Calculated properties

ZrCa₆O₈ (No. 225) by r2SCAN+rVV10 -> enthalpy of formation -3.38 eV/atom
Pd₈Co (No. 139) by r²SCAN -> enthalpy of formation -0.02 eV/atom
NaCl-type CeO by r²SCAN -> enthalpy of formation -3.08 eV/atom
La₅Sb₄S (No. 87) by r²SCAN -> enthalpy of formation -1.69 eV/atom